Simulation summary

## TeI₂ in P4₂/mnm
rSCAN results
hole mass (harmonic mean over directions): 0.842 m_e